Computed values

[r2SCAN+rVV10] Cs2HfTe3 in C2/m: net magnetic moment = 0.00 μB per atom
[r2SCAN+rVV10] ordered LiCd0.5Zn0.5Sb in P-4m2: net magnetic moment = 0.00 μB per atom